First-principles data

crystal & symmetry & theory & remark & ω_LO(q → 0) [1/cm] \\
\hline
Cs2SO4 & Pnma & RPBE & the highest of several in any direction & 1076 \\